Q: What does PBEsol give for monoclinic Hg₃Se₂Te in C2, no. 5?
A: The bulk modulus K is 29 GPa.

Q: What does HSE06+D3(BJ) give for rhombohedral GaIn₃S₂Se₂ in R3m, no. 160 (+2% isotropic strain within the (0001) plane)?
A: The atomic volume is 26.2 Å^3/atom.

Task: estimate the PBEsol result for monoclinic Se₂SnTe₂Zn₂ in P2, no. 3 (P = 4 GPa) (remark: without LO-TO splitting).
Answer: highest Γ-point phonon frequency 230 cm^-1

Q: What does vdW-DF2 give for orthorhombic CdO₄Zn₃ in Pmmm, no. 47?
A: The softest optical mode frequency at q = 0 (negative if unstable) is -165.5 cm^-1.